With r2SCAN meta-GGA, we obtain for trigonal Sc3Zn5Li7S13 (P3m1, no. 156) a magnetic moment per atom of 0.00 μB/atom.
Calculations on rhombohedral Cs2GeI3Cl3 (R3m, no. 160) with HSE06 hybrid DFT yield a mean atomic volume of 40.5 Å³/atom.
With r2SCAN meta-GGA, we obtain for cubic calcium peroxide (Pa-3, no. 205) a density of 3.02 g/cm³, a ΔE vs. competing phases of 67 meV atom⁻¹ and a cohesive energy of the solid of 4.68 eV atom⁻¹. Experiment gives CaO2 (I4/mmm) a density of 3.23 g/cm³.
Calculations on tetragonal AlSb2O6 (P42/mnm, no. 136) with r2SCAN meta-GGA yield a density of 5.99 g/cm³, a ΔE vs. competing phases of 149 meV atom⁻¹, a cohesive energy of the solid of 4.75 eV atom⁻¹ and a DOS at E_F of 0.21 per eV per atom.
Calculations on CaSO4 (I41/amd) with r2SCAN meta-GGA yield a density of 3.05 g/cm³, a ΔE vs. competing phases of 16 meV atom⁻¹ and a cohesive energy of the solid of 5.11 eV atom⁻¹. In experiments on CaSO4 (Cmcm), the cohesive energy is 2887.8 kJ/mol (298.15 K, enthalpy of atomisation at 298 K). In experiments on CaSO4 (orthorhombic, Cmcm), the density is 2.96 g/cm³ (298 K).
With r2SCAN meta-GGA, we obtain for CaFe2PtO6 (Pbca) a mean atomic volume of 12.2 Å³/atom.
With r²SCAN+rVV10, we obtain for rhombohedral VMn3O3F3 (R3, no. 146) a calculated minimum vertical gap between the valence and conduction bands of 0.86 eV.
Calculations on monoclinic manganese trifluoride (C2/c, no. 15) (element: Mn) with PBEsol+U+V (U and V by linear response) yield a largest magnetic moment on any atom calculated with PBEsol+U+V of 3.28 Bohr magnetons.